Simulation summary

tetragonal BaScTe2F in P4/mmm by WC → lowest zone-centre optic mode frequency (negative when imaginary) 45.55 1/cm
triclinic Na3Cu3P2S8 in P1 by PET-OMat-S (machine-learned potential) → lowest zone-centre optic mode frequency (negative when imaginary) 46.45 1/cm